| Formula | Space group | Case | Functional | Remark | Result |
|---|---|---|---|---|---|
| tetrataenite (NiFe) | - | +3% (100) biaxial strain | BLYP | without LO-TO splitting | highest Γ-point phonon frequency 239 cm^-1 |
| Be3InPBi2 | P-6m2, no. 187 | - | rSCAN | - | theoretical bandgap energy 0.00 eV |
| RuCo3Ni | R3m | on the lattice of FeCo3Ni | DFT-PBEsol | - | magnetic moment 0.93 μB/atom |
| NiCu8Sb3 (nickel copper antimonide) | I-4m2, no. 119 | - | DFT-PBEsol | - | V/N 14.0 Å3/atom |
| EuCdZnP2 | P3m1 | -3% biaxial strain in the (11-20) plane | DFT-PBEsol | - | largest local magnetic moment (spin contribution) 6.535 μ_B; strain energy Es 16.20 meV per atom; avg. in-plane stress (+ = tension) -4.266 GPa |
| GeSiC2 | P3m1, no. 156 | - | DFT-PBE | - | formation energy from the elements 0.07 eV per atom |
| TaMoO4 | Pm | - | rev-vdW-DF2 | - | electronic density of states near the Fermi level (within about 0.2 eV) 0.310 states/eV per atom |
| GeSn3O4 | P4mm, no. 99 | - | rVV10 | - | V/N 17.8 Å3/atom |